DFT results

SnGe₅C₂ in Pmm2 | GFN1-xTB (tight binding) | average DOS within approximately ±0.2 eV of the Fermi level: 0.045 states/eV per atom | G_VRH: 40.77 GPa | Young's modulus E in the Hill approximation: 106.7 GPa | Poisson's ratio νH in the Hill approximation: 0.309 | empirically estimated Vickers hardness: 6.157 GPa | longitudinal acoustic velocity (polycrystalline average): 5.112 km/s
AsGaCl₆ in R3̄ | DFT-PBEsol | cell volume per atom: 22.2 Å³/atom
Zr2N2Te in Immm, +3% biaxial strain in the (001) plane, other dimensions held | AM05 (remark: doubtful: the gap is so narrow that the bands may be crossed or inverted) | calculated band gap Eg: 0.02 eV
Hf2TaS5Te in P3m1, +1.6% biaxial strain in the (0001) plane | rVV10 | cell volume per atom: 23.5 Å³/atom
CuAl6 in C2/m, at 10 GPa | SCAN+rVV10 | cell volume per atom: 13.9 Å³/atom
C10H12Cl2AuN4O2 in P-1 | GAM (remark: doubtful: it includes the strain energy of another functional's geometry) | formation enthalpy: -0.18 eV per atom
SmMn2Ga2 in I4/mmm | DFT (r2SCAN) (remark: not the ground state) | cell volume per atom: 20.2 Å³/atom
MoHf₄ in R3̄m | DFT (LDA) | average DOS within approximately ±0.2 eV of the Fermi level: 0.874 states/eV per atom
MoCl₆ in P3̄1m | GW (G0W0@HSE06) | calculated band gap Eg: 2.46 eV
ZnFe₅ in Cmmm | BLYP | calculated band gap Eg: 0.00 eV
C₁₂H₁₂N₂Te₂ in P1̄, pressure: 4 GPa | rVV10 (remark: doubtful: the cell isn't fully relaxed) | CBM effective mass: 0.69 m_e
Nb₂TaAsO₁₀ in Cm, pressure: 8 GPa | WC | calculated band gap Eg: 2.50 eV
MnPtNi2 in P4/mmm | WC (remark: doubtful: it includes the strain energy of another functional's geometry) | formation enthalpy: -0.18 eV per atom
NbCo2Ir in Fm-3m | DFT (LDA) | formation enthalpy: -0.05 eV per atom
VTa₂ in I4/mmm | AM05 | average DOS within approximately ±0.2 eV of the Fermi level: 1.552 states/eV per atom | ⟨vF⟩: 3.940 10⁵ m/s
TaW4V4 in I4/mmm | SevenNet-0 (machine-learned potential) | bulk modulus B: 242 GPa
cubic BaTiO3 in Pm-3m | DFT (r2SCAN) | density: 6.061 g/cc | average nearest-neighbor distance: 2.164 Å | lattice parameter a: 3.998 Å | mean bond length between the Ti site and its 6 nearest neighbours: 1.999 Å [expt.: density 6.02 g/cm³ (cubic), a = 4.009 Å (cubic, cubic phase, stable above 130 C)]
Si₉C₇ in R3m, pressure: 1 GPa | BEEF-vdW | cell volume per atom: 11.4 Å³/atom
face-centered cubic Ag, (110) biaxial strain, ε∥ = +1.5%, ε⊥ = 0 | DFT (r2SCAN) | average DOS within approximately ±0.2 eV of the Fermi level: 0.263 states/eV per atom | ⟨vF⟩: 14.58 10⁵ m/s | E(ε) − E(0): 5.066 meV/atom | avg. in-plane stress (+ = tension): 3.111 GPa
InScCu₂O₄ in R3̄m | CAM-B3LYP | calculated band gap Eg: 5.16 eV
NaCs₂SbO₄ in I4̄, pressure: 1 GPa | revM11 | calculated minimum vertical band gap: 9.839 eV
zinc-blende SiGe in F-43m, -3.6% uniaxial strain along [001], other dimensions held | GFN1-xTB (tight binding) | E(ε) − E(0): 11.29 meV/atom | uniaxial stress σ (positive in tension): -4.409 GPa
Ti8MoWRh6 in I4/mmm | MACE-MPA-0 (machine-learned potential) | formation enthalpy: -0.62 eV per atom
RbCs₃S₂ in P4̄m2 | hybrid DFT (HSE06) | CBM effective mass: 0.36 m_e